C diffusion along the coincidence-site-lattice interface between Rh(111) and N-terminated WC-structured TaN(0001), domain-matched at 16:13 surface unit cells, 13.9° twist, TaN carrying strains of 1.5% and 1.5% | DFT (r2SCAN) (remark: this method missed its lab check; an idealized interface) | activation energy including any defect formation (along [-101]) 1.36 eV | activation energy including any defect formation (along [1-21]) 1.36 eV | activation energy in the easiest direction minus the bulk's -0.25 eV | activation energy in the easiest direction minus the bulk's, plus the segregation energy -0.53 eV
Y diffusion along the Σ5 (210)[001] symmetric tilt grain boundary in fcc Rh | DFT (r2SCAN) (remark: this method missed its lab check) | activation energy including any defect formation (along [001]) 2.75 eV
Nb diffusion along the Σ3 (112)[1-10] symmetric tilt grain boundary in bcc Mo | RPBE (remark: the same calculation in r2SCAN missed its lab check) | activation energy including any defect formation (along [1-10]) 3.70 eV | activation energy including any defect formation (along [11-1]) 3.58 eV | activation energy in the easiest direction minus the bulk's -0.40 eV | activation energy in the easiest direction minus the bulk's, plus the segregation energy -0.36 eV
Si diffusion along the Σ3 (111)[1-10] symmetric tilt grain boundary in fcc Ir | RPBE (remark: the same calculation in r2SCAN missed its lab check) | activation energy including any defect formation (along [1-10]) 2.66 eV | activation energy including any defect formation (along [11-2]) 2.66 eV | activation energy in the easiest direction minus the bulk's -0.33 eV | activation energy in the easiest direction minus the bulk's, plus the segregation energy -0.45 eV